Computed values

Mn$_{6}$FeCo$_{5}$ [No. 71]
functional: r2SCAN meta-GGA
shear modulus: 105 GPa
elastic modulus: 261 GPa

BiInSe$_{3}$ [No. 11]
functional: r2SCAN+rVV10
shear modulus: 20 GPa
elastic modulus: 52 GPa

Ti2ZnIn [P4/mmm]
functional: DFT (PBEsol)
shear modulus: 56 GPa
elastic modulus: 144 GPa

Ni$_{2}$Bi$_{3}$ [No. 167]
functional: r2SCAN meta-GGA
shear modulus: 34 GPa
elastic modulus: 90 GPa